DFT results

| compound | space group | system | method | remark | result |
|---|---|---|---|---|---|
| AlLi2S2Se2Tl | No. 5 | - | MACE-MPA-0 (machine-learned potential) | - | K0 35 GPa |
| CoCu3 | No. 47 | - | DFT-r2SCAN | without LO-TO splitting | ω_max(Γ) 266 cm⁻¹ |
| MoS5TeV2 | No. 156 | at the lattice parameters of W2MoS5Te | HSE06+D3(BJ) | - | theoretical Eg 0.0 eV |
| O2Si | No. 182 | +2.4% axial strain along [0001] at fixed cross-section | SCAN+rVV10 | - | strain energy per atom 7.314 meV per atom; uniaxial tensile stress (negative in compression) 5.601 GPa |